Computed values

With rev-vdW-DF2//r²SCAN+rVV10, we obtain for the etch step (*O)3SiF + HCl(g) + H2O(g) → (*O)2SiClF + *OH + H2O(g) (HCl breaking the Si-O back bond, with H2O as the proton's relay) on α-cristobalite SiO2(101) with 4.9 single silanols per nm² (1.63 nm² cell) (remark: not checked against measurements) a pre-reaction coadsorption energy of the two molecules (negative values indicate binding) of -0.81 eV, a reaction energy from separated reactants to separated products of 0.86 eV, an energy of the separated products relative to the separated reactants for the best site found of 0.11 eV and a reaction energy from separated reactants to adsorbed products of 0.32 eV.
Calculations on the etch step (*Si)SiF3 + HF(g) + H2O(g) → *SiH + H2O(g) + SiF4(g) (HF breaking the last Si-Si back bond, with H2O as the proton's relay; once the site has reacted with 2 HF) on (100) surface of Si₀.₅Ge₀.₅ in the 2×1 reconstruction with one H at each end of every dimer (at the Si that starts bonded to F at 1.58, F at 1.59, F at 1.59 and Si at 2.33 Å, whose 2.33 Å bond breaks, 1.22 nm² cell) with r²SCAN+rVV10 (remark: not checked against measurements; one random arrangement of the alloy) yield a pre-reaction coadsorption energy of the two molecules (negative values indicate binding) of -0.79 eV.
With rev-vdW-DF2//r²SCAN+rVV10, we obtain for the etch step (*Si)SiH(OH)2 + HF(g) + H2O(g) → *SiH + H2O(g) + SiHF(OH)2(g) (HF breaking the last Si-Si back bond, with H2O as the proton's relay) on H-terminated Si(111) with one H per top-layer Si atom (1.15 nm² cell) (remark: not checked against measurements) a ΔEco-ads of the two molecules prior to reaction (negative means binding) of -1.04 eV, a reaction energy from the separated reactants to the separated products of -1.27 eV, a reaction energy from the separated reactants to the adsorbed products, before desorption of -1.75 eV and a desorption energy (E_des) of both product molecules of 0.48 eV.
With ωB97M-V//r²SCAN+rVV10, we obtain for the etch step *ZrF5 + *O + HF(g) + H2O(g) → *ZrF5-F + *O-H + H2O(g) (HF splitting its H-F bond over ZrF5 and O, with H2O as the proton's relay) on fluorinated (1̄11) facet of m-ZrO₂ carrying 18.0 F per square nanometre (1.33 nm² cell) (remark: not checked against measurements; the surface is metastable, as it has a lower form) a ΔEco-ads of the two molecules prior to reaction (negative means binding) of -1.71 eV.
Calculations on the etch step *YF2 + *O + HF(g) + H2O(g) → *YF2-F + *O-H + H2O(g) (HF splitting its H-F bond over YF2 and O, with H2O as the proton's relay) on fluorinated bixbyite Y2O3(111), with 3.1 bridging F per nm² (1.94 nm² cell) with ωB97M-V//r²SCAN+rVV10 (remark: not checked against measurements) yield a ΔEco-ads of the two molecules prior to reaction (negative means binding) of -1.89 eV, a reaction energy from the separated reactants to the separated products of -1.62 eV, a lowest reaction energy found among the sites, separated reactants to separated products of -1.76 eV, a reaction energy from the separated reactants to the adsorbed products, before desorption of -2.74 eV and an E_des of the gaseous product of 1.12 eV.
Calculations on the etch step (*N)2(*NH)SiF + H2O(g) + H2O(g) → (*N)2SiF(OH)···*NH2 + H2O(g) (H2O adding across the Si-N back bond (to *NH), with a second H2O as the proton's relay) on beta-Si₃N₄ (0001) surface bearing 6.0 NH₂ and 6.0 NH per nm² (1.50 nm² cell) with r²SCAN+rVV10 (remark: not checked against measurements) yield a ΔEco-ads of the two molecules prior to reaction (negative means binding) of -1.00 eV, a reaction energy from the separated reactants to the separated products of 0.54 eV, a reaction energy from the separated reactants to the adsorbed products, before desorption of 0.06 eV and an E_des of the gaseous product of 0.48 eV.
Calculations on the etch step (*Ge)2(*GeH)GeH + H2O(g) + NH3(g) → (*Ge)2(*GeH)Ge(OH) + H2(g) + NH3(g) (H2O replacing H, with NH3 as the proton's relay) on Ge(100)-(2×1):H with one H per dimer atom (1.28 nm² cell) with rev-vdW-DF2//r²SCAN+rVV10 (remark: not checked against measurements) yield a pre-reaction coadsorption energy of the two molecules (negative values indicate binding) of -0.65 eV, a reaction energy from separated reactants to separated products of -0.05 eV, a reaction energy from separated reactants to adsorbed products of -0.48 eV and a combined desorption energy of the two volatile products of 0.43 eV.
Calculations on the etch step *Al + *NH2 + HCl(g) + H2O(g) → *Al-Cl + H2O(g) + NH3(g) (HCl turning NH2 into NH3, with H2O as the proton's relay) on AlN(0001) (0.75 ML NH₂ + 0.25 ML NH₃, occupying all Al top sites) (1.00 nm² cell) with ωB97M-V//r²SCAN+rVV10 (remark: not checked against measurements; the polar slab has an unscreened field) yield a ΔEco-ads of the two molecules prior to reaction (negative means binding) of -0.76 eV, a reaction energy from the separated reactants to the separated products of -1.13 eV, a reaction energy from the separated reactants to the adsorbed products, before desorption of -1.77 eV and a desorption energy (E_des) of both product molecules of 0.63 eV.
Calculations on the etch step *GaF2 + *N + HF(g) + H2O(g) → *GaF2-F + *N-H + H2O(g) (HF splitting its H-F bond over GaF2 and N, with H2O as the proton's relay) on GaN(0001), with three F for every four top Ga atoms (1.05 nm² cell) with HSE06-D3(BJ)//r²SCAN+rVV10 (remark: not checked against measurements; the polar slab has an unscreened field) yield a ΔEco-ads of the two molecules prior to reaction (negative means binding) of -3.13 eV.
Calculations on the etch step (*NH)2(*O)Si(OH) + HF(g) + H2O(g) → (*NH)(*O)SiF(OH) + *NH2 + H2O(g) (HF breaking the Si-N back bond, with H2O as the proton's relay) on amorphous Si2N2O with 1.7 NH2, 3.4 OH and 3.4 NH per nm² (at the Si that starts bonded to O at 1.62, O at 1.66, N at 1.70 and N at 1.73 Å, whose 1.73 Å bond breaks, 1.18 nm² cell) with rev-vdW-DF2//r²SCAN+rVV10 (remark: not checked against measurements; one patch of a glass that a learned potential made; one site of one small amorphous model; the surface is metastable, as it has a lower form) yield a pre-reaction coadsorption energy of the two molecules (negative values indicate binding) of -1.36 eV and an energy of the separated products relative to the separated reactants for the best site found of -1.09 eV.
Calculations on the etch step *Hf + *OH + HF(g) + H2O(g) → *Hf-F + H2O(g) + H2O(g) (HF turning OH into H2O, with H2O as the proton's relay) on hydroxylated m-HfO₂(1̄11) with 2.3 terminal and 2.3 bridging OH/nm² (1.31 nm² cell) with rev-vdW-DF2//r²SCAN+rVV10 (remark: not checked against measurements) yield a ΔEco-ads of the two molecules prior to reaction (negative means binding) of -2.00 eV, a reaction energy from the separated reactants to the separated products of -0.19 eV, a lowest reaction energy found among the sites, separated reactants to separated products of -0.52 eV and a reaction energy from the separated reactants to the adsorbed products, before desorption of -2.40 eV.